Calculated properties

Calculations on tetragonal Pt₅GaAs (No. 123) (sheared by +4.5% between the [100] and [001] axes) with GGA-PBEsol yield an electronic density of states near the Fermi level (within about 0.2 eV) of 0.181 states/eV per atom, a strain-induced change in total energy of 8.094 meV atom⁻¹ and a shear stress of 3.673 GPa.
Calculations on Sn4AlC2Se (P-6m2) with HSE yield an electronic density of states near the Fermi level (within about 0.2 eV) of 0.255 states/eV per atom.
With LDA, we obtain for tetragonal Co₆SiSb (No. 123) (-2.25% [001] uniaxial strain) an electronic density of states near the Fermi level (within about 0.2 eV) of 1.471 states/eV per atom, a spin polarization ratio near the Fermi energy of -26.65 %, a highest spin moment of any atom of 0.592 Bohr magnetons, a MAE (positive for easy axis) of 0.020 meV atom⁻¹, a K_MCA (> 0 for an easy axis) of 0.285 MJ/m³ and an orbital magnetic moment μL of the most magnetic species of 0.013 Bohr magnetons.
With r²SCAN, we obtain for orthorhombic V₂Pt₃ (No. 71) (at a pressure of 1.5 GPa) an electronic density of states near the Fermi level (within about 0.2 eV) of 0.788 states/eV per atom.
Calculations on IrNi3Cu3 (I4mm) with N12 yield an electronic density of states near the Fermi level (within about 0.2 eV) of 1.127 states/eV per atom, a spin polarization ratio near the Fermi energy of -45.23 % and a highest spin moment of any atom of 0.491 Bohr magnetons.
With GGA-PBEsol, we obtain for rhombohedral Hf₂GaAl₃ (No. 166) (remark: doubtful) an electronic density of states near the Fermi level (within about 0.2 eV) of 0.317 states/eV per atom.
With LDA, we obtain for MnFeCoNi (I-4m2) an electronic density of states near the Fermi level (within about 0.2 eV) of 1.256 states/eV per atom, an average Fermi velocity of 2.375 10⁵ m/s, a spin polarization ratio near the Fermi energy of 33.24 % and a highest spin moment of any atom of 1.870 Bohr magnetons.
Calculations on tetragonal MgFe₂B₂ (No. 139) with GGA-PBEsol (remark: not the ground state) yield an electronic density of states near the Fermi level (within about 0.2 eV) of 0.476 states/eV per atom, a spin polarization ratio near the Fermi energy of -52.03 %, a G_VRH of 87.76 GPa, an aggregate Young's modulus Y (VRH) of 230.4 GPa, an elastic tensor component C11 of 262.5 GPa and an elastic tensor component C12 of 217.6 GPa.
Calculations on monoclinic TiNiCu₂ (No. 11) (-0.5% (001) biaxial strain) with SG4 yield an electronic density of states near the Fermi level (within about 0.2 eV) of 0.685 states/eV per atom.
Calculations on orthorhombic MgIr₂Sn₂ (No. 59) with r2SCAN+rVV10+SOC yield an electronic density of states near the Fermi level (within about 0.2 eV) of 0.381 states/eV per atom.
Calculations on tetragonal SrAu₂GaAl (No. 119) (at the lattice parameters of SrPt₂GaAl) with HSE yield an electronic density of states near the Fermi level (within about 0.2 eV) of 0.422 states/eV per atom.
With LDA, we obtain for cubic Cr₆IrRh (No. 200) (+2% (001) biaxial strain) an electronic density of states near the Fermi level (within about 0.2 eV) of 1.594 states/eV per atom.